DFT results

Within DFT-HSE06, the Sb(P) defect in ZnFePO5 (space group P-1, No. 2) (1 in 4) is found to have a substitution energy of 5.20 eV. The (010) surface of PdNiTe (space group Pnma) (5.6 Å film) was studied in DFT-HSE06, where its computed band gap Eg equals 0.00 eV.